First-principles data

| Compound | System | Theory | ¹⁷O HFC principal value A_ii (lowest in magnitude) [MHz] | Intermediate-magnitude principal value of the ¹⁷O hyperfine tensor [MHz] | Principal component of A(¹⁷O) with the largest absolute value [MHz] | Core spin-polarisation contribution to A_iso(¹⁷O) [MHz] |
|---|---|---|---|---|---|---|
| corundum (Al₂O₃) | (Ca_Al–Si_Al) defect complex, charge +1, spin 1/2, about C1 symmetry, nucleus: O with 4 Al at 1.87 to 2.18 Å and 1 O at 2.12 Å, with the most spin | DFT-HSE06 | 21.6 | 21.8 | -224 | 68.9 |